Within HSE06 on r2SCAN geometries, an O atom (bonded to 3 In and 1 Zn; to 2 In and 1 Zn without the defect; 3.44 Å from the defect) at interstitial H (charge +1; as a hydroxyl; nearest metals Zn at 2.6 Å, In at 2.6 Å, In at 2.8 Å, Zn at 2.8 Å and Ga at 3.0 Å) in amorphous mixed oxide of indium, gallium and zinc in the atomic proportions 1:1:2 (remark: such values missed their lab check; a learned potential made the glass) is found to have a quadrupole coupling C_Q of ¹⁷O of 2.20 MHz.

An O atom (of a hydroxyl; neighbours In at 2.14 Å (which has 6 O), In at 2.17 Å (6 O); H at 0.976 Å; 0.98 Å from the defect) at interstitial H (charge -1; as a hydroxyl; nearest metals In at 2.5 Å, In at 2.8 Å, In at 2.8 Å, In at 3.1 Å and In at 3.4 Å) in non-crystalline In-Zn oxide of metal composition In:Zn = 2:1 was studied in LAK on r2SCAN geometries (remark: such values missed their lab check; a learned potential made the glass; metals trap two of the electrons, and in HSE06 such forms are almost never as stable as charge +1; includes a lasting rearrangement of the glass), where its quadrupole coupling C_Q of ¹⁷O equals -5.86 MHz and its field-gradient asymmetry η equals 0.73.